[Sn(C2H9N2)(OH)(H2O)3]²⁺ in aqueous solution, roughly square pyramidal, singlet, ligand bound by 1 amine N, protonated at amine N; ligand, in any protonation state: ethylenediamine by B3LYP-D4/C-PCM with no outer waters -> highest harmonic wavenumber 3839 cm-1
the reaction CH3CH2CH2* → CH3CHCH2* + H* on Mo/Si-terminated tetragonal MoSi2(110) by harmonic transition-state theory on optB88-vdW//rev-vdW-DF2 (remark: the same calculation in rev-vdW-DF2 missed its lab check on barriers) -> log10 of the forward rate constant in s⁻¹ (200 °C) 4.1, log10 of the forward rate constant in s⁻¹ (300 °C) 5.9, log10 of the forward rate constant in s⁻¹ (400 °C) 7.1, log10 of the backward rate constant in s⁻¹ (300 °C, per site at unit coverages) 5.1
6-layer WS2 in AbA BcB CaC BcB CaC AbA stacking, site order: bottom to top, uppercase = anion by LDA (remark: not checked against measurements; the LDA lacks long-range dispersion) -> interlayer binding energy (per interface) 12.09 meV/Å²
amorphous Ga-Zn oxide (Ga:Zn = 1:1), O atom (neighbours Ga at 1.86 Å (which has 3 O), Ga at 1.91 Å (4 O), Zn at 1.98 Å (4 O); 2.84 Å from the defect) at an O vacancy holding one H (charge -1; as H on metal; the missing O was bonded to 1 Ga and 3 Zn; nearest metals Ga at 1.8 Å, Zn at 2.6 Å, Zn at 2.6 Å, Zn at 2.7 Å and Ga at 2.8 Å) by HSE06 ΔSCF on r2SCAN geometries (remark: not checked against measurements; a learned potential made the glass; metals trap two of the electrons; includes a lasting rearrangement of the glass; without the cell's charged background, about 0.2 eV higher per unit of positive charge) -> core-level O 1s binding-energy shift (relative to its element's mean in the defect-free film) 0.32 eV
clean wurtzite ZnO(10-10), adsorbed product of the step Si2Cl6 → SiCl3* + SiCl3* (SiCl3 = trichlorosilyl), surface coverage 0.75 nm⁻² by r2SCAN on r2SCAN+rVV10 geometries (remark: the product may have lower forms) -> shift of the vacuum level by the adsorbate (relative to the adsorbate-free surface) 0.23 eV
zinc-blende Al0.67Sc0.33N co-doped with 2.08% Hf on the cation sublattice and 2.08% C on the anion sublattice, σ = 0, single SQS configuration, Al31Sc16HfCN47 by PBEsol (remark: not checked against measurements) -> lattice constant a 4.548 Å
Ba-doped polar orthorhombic Hf0.5Zr0.5O2 (Pca2₁) with Ba on 6.25% of cation sites and charge-compensating vacancies on 3.12% of O sites, (111) thin film under 0% biaxial strain, one quasirandom Hf15Zr15Ba2O62 supercell by LDA (remark: not checked against measurements) -> mean static permittivity (at fixed strain) 23.3, static permittivity normal to the film (at fixed strain) 23.8, mean optical permittivity 5.27, static permittivity along the long axis a (at fixed strain) 21.0, static permittivity along b (at fixed strain) 23.6, static permittivity along the polar axis c (at fixed strain) 25.3
gas-phase reaction WCl4F + HF → WCl3F2 + HCl by transition-state theory with Eckart tunneling on CCSD(T)//ωB97X-D3(BJ) (remark: the same calculation in ωB97M-V missed its lab check on rates; strong spin-orbit coupling is left out; its basis overbinds saddles with such heavy atoms, so the barrier is probably too low) -> log10 of the rate constant in cm³ molecule⁻¹ s⁻¹ (100 °C, high-pressure limit) -14.2, log10 of the rate constant in cm³ molecule⁻¹ s⁻¹ (200 °C, high-pressure limit) -13.9, log10 of the rate constant in cm³ molecule⁻¹ s⁻¹ (300 °C, high-pressure limit) -13.8, log10 of the rate constant in cm³ molecule⁻¹ s⁻¹ (400 °C, high-pressure limit) -13.6
clean Re(0001), ordered monolayer of the phosphonic acid C4H11O3P (R-PO(OH)2 → RPO3H* + ½ H2, R = butyl) by r2SCAN+rVV10 on rev-vdW-DF2 geometries (remark: this kind of calculation missed its lab check) -> packing density with the lowest energy per molecule (out of 3.81, 4.36 and 5.08) 5.08 molecules/nm²
amorphous 2:1:1 indium-gallium-zinc oxide, O atom (bonded to 2 In and 1 Ga; to 3 In and 1 Ga without the defect; 3.12 Å from the defect) at interstitial H (charge -1; as a hydroxyl; nearest metals Ga at 2.2 Å, Zn at 2.3 Å, In at 2.4 Å, In at 3.0 Å and In at 3.0 Å) by r2SCAN (remark: such values missed their lab check; a learned potential made the glass; it may ionize in a larger cell; metals trap two of the electrons, and in HSE06 such forms are almost never as stable as charge +1; the sign means little, as η is near 1) -> quadrupole coupling C_Q of ¹⁷O -4.20 MHz, field-gradient asymmetry η 0.95
hydroxylated anatase TiO2(001) with 4.7×10¹⁴ cm⁻² terminal OH groups, reaction O-H* + O-Ti(NEtMe)3* → (O)2Ti(NEtMe)2* + HNEtMe (later ligand exchange; following O-H* + Ti(NEtMe)4 → O-Ti(NEtMe)3* + HNEtMe; the grafted Ti is bonded to one O of the surface), surface supercell of 1.28 nm² by r2SCAN+rVV10 (remark: this method missed its lab check on barriers; may be largely strain; the forward barrier counts from a state in which a bond has already changed; the starting surface has a lower form) -> activation barrier (from an intermediate) 0.13 eV, reverse barrier (from an intermediate) 0.32 eV, overall barrier (largest rise from any state to a later one, desorption included) 0.32 eV
Si(111):H (1 H per top Si), etch step (*Si)3SiBr + H2O(g) → (*Si)2SiBr(OH) + *SiH (H2O breaking the Si-Si back bond), in-plane cell area of 1.15 nm² by HSE06-D3(BJ)//r2SCAN+rVV10 (remark: not checked against measurements) -> adsorption energy before reaction (negative if bound) -0.17 eV, reaction energy (from the separated reactants to the product) 0.31 eV
C interstitial at the 61.9° Σ17 (1 -5 5)/(-7 -1 1) asymmetric GB of CaF2-type CoSi2, MLIP stability rank 56/107 (rank 1 most stable), solute coverage 0.99 atoms/nm² by PBEsol (remark: not checked against measurements; may depend on the cell's size) -> segregation energy from its most stable site in bulk CoSi2 (negative if bound) 0.89 eV
MFM capacitor at V = 0 (film: Pca21 Hf0.5Zr0.5O2 (001), both electrodes: Mo (110)), 8 cation planes thick, ordered alloy, bcc Mo strained to fit the film, abrupt single-domain model, polarization counted from cubic fluorite, with Sr in place of all the outermost cations and 1 O removed for each outermost cation at its top interface, polarized toward the top interface by r2SCAN+rVV10 (remark: not checked against measurements; the film became distorted at an interface) -> out-of-plane zero-field polarization of the structure in the film's middle (counted from cubic fluorite) 64.5 μC/cm², electric displacement field in the film's middle 66.2 μC/cm², out-of-plane strain in the film's middle (relative to the bulk at the same in-plane lattice) -1.0 %, mean out-of-plane polar cation-anion offset in the bulk 0.29 Å
amorphous 1:4:1 indium-gallium-zinc oxide, Ga atom (bonded to 4 O; 3.45 Å from the defect) at an O vacancy holding one H (charge -1; as H on metal; the missing O was bonded to 3 Ga; nearest metals Ga at 1.6 Å, Ga at 1.7 Å, Ga at 2.1 Å, Ga at 3.4 Å and Ga at 3.5 Å) by r2SCAN (remark: such values missed their lab check; a learned potential made the glass; metals trap two of the electrons, and in HSE06 such forms are almost never as stable as charge +1; the sign means little, as η is near 1) -> quadrupole coupling C_Q of ⁷¹Ga 9.4 MHz, field-gradient asymmetry η 0.96
α-quartz SiO2(0001) with 9.7 geminal silanols per nm², then modified (OH replaced by Cl: 6.3 per nm²), recoil ejection of SiCl2 from the surface, kick along the outward normal to the group SiCl2 as a whole, which has 2 Si-O bonds to the surface and whose Si lies 3.86 Å below the highest atom, 1.44 nm² cell at 0 K, one trajectory after a recoil of 27.9 eV, the departing fragment being the kicked atoms with any ligands that hung on them, less any that have broken away by r2SCAN molecular dynamics -> force pulling the departing fragment back (at 66.77 fs) 4.15 eV/Å, force pulling the departing fragment back (at 80.27 fs) -4.72 eV/Å
the aqueous oxidation of the Si-H bond of SiH2(OH)-H by H2O2, 3 further explicit waters, etchant at 1 mol/L, multistep oxidation by B3LYP-D4/C-PCM (remark: this method missed its lab check) -> Gibbs energy rise at 25 °C (between the two points that set ωB97M-V's barrier) 108.1 kJ/mol
clean Ir(111), band of the bend of CH bonded to two C and Ru (mixed with the C-C stretch of CH bonded to two C and Ru; twist of CH2 bonded to two C; the 2nd highest in wavenumber of 5 such; 4 modes per cell) at the reacting site after the step Ru(EtCp)2 → C14H17Ru* + H* (Ru(EtCp)2 dissociates at a C-H bond of an ethyl's CH3), simulation cell of 1.0 nm² by rev-vdW-DF2 (remark: such values missed their lab check in r2SCAN+rVV10; the product may have lower forms) -> harmonic wavenumber (intensity-weighted mean) 1217 cm-1
the reaction SiH3Cl* → SiH2Cl* + H* on Si-terminated TaSi2(10-12) precovered with 11.8 Si per nm², 1.53 nm² cell by harmonic transition-state theory on r2SCAN+rVV10//rev-vdW-DF2 (remark: the same calculation in rev-vdW-DF2 missed its lab check on clean surfaces' barriers) -> log10 of the forward rate constant in s⁻¹ (200 °C) 7.3, log10 of the forward rate constant in s⁻¹ (300 °C) 8.1, log10 of the forward rate constant in s⁻¹ (400 °C) 8.7, log10 of the backward rate constant in s⁻¹ (300 °C, per site at unit coverages) -2.8, log10 of the reaction probability per collision from the gas (300 °C) -3.7
wurtzite AlN:Mg,Hf (25 cation% Mg, 25 cation% Hf, dopants filling adjacent basal cation planes sequentially), σ = 0, Al24Mg12Hf12N48 supercell by LDA -> longitudinal sound speed along c at open circuit 6.86 km/s
the aqueous cleavage of the Si-N bond of SiF3-NHSiH3 (a cluster model of silicon nitride) by HF2⁻, 2 further explicit waters, etchant at 1 mol/L, an alternative to the lowest path found, associative path by LC-ωPBE-D3(BJ)/SMD//B3LYP-D4 (remark: this method missed its lab check; ωB97M-V's Si-N barriers are far below those from measured etch rates) -> Gibbs energy barrier at 25 °C (largest rise from the reactants or any minimum reached first) 34.4 kJ/mol
free-standing (001) slab of antipolar orthorhombic (Pbca) Hf0.5Zr0.5O2 with 6 cation layers, cations ordered in alternating Hf and Zr planes, 2 HF added to each face of the 53 Å² surface cell, Miller indices for a 10.0 × 5.2 × 5.1 Å cell by r2SCAN+rVV10 (remark: the same calculation in HSE06 missed its lab check; sensitive to the arrangement of H; the k-mesh can miss a band edge) -> ionisation energy (from the bulk band edge, mean of both faces) 7.31 eV
alpha-quartz germanium dioxide (#152), Al_Ge–P_Ge center, charge 0, C1 symmetry, local vibrational mode: the 11th highest of 12, in a phonon gap by r2SCAN (remark: may lie within the host's longitudinal optical band) -> share of the mode's kinetic energy (on an O 1.55 Å from the defect's P) 0.04
amorphous Ga-Zn-O with Ga:Zn = 5:1, Zn atom (bonded to 4 O; 3.97 Å from the defect) at an O vacancy holding two H (charge +2; as one H on metal and a hydroxyl; the missing O was bonded to 2 Ga and 1 Zn; nearest metals Ga at 1.8 Å, Ga at 2.1 Å, Zn at 2.5 Å, Ga at 2.9 Å and Ga at 3.1 Å) by r2SCAN (remark: not checked against measurements; a learned potential made the glass; without the cell's charged background, about 0.2 eV higher per unit of positive charge; with the core hole its sign may differ) -> initial-state Zn 1s binding-energy shift (relative to its element's mean in the defect-free film) 0.42 eV, initial-state Zn 1s binding-energy shift (relative to the same atom without the defect) 0.08 eV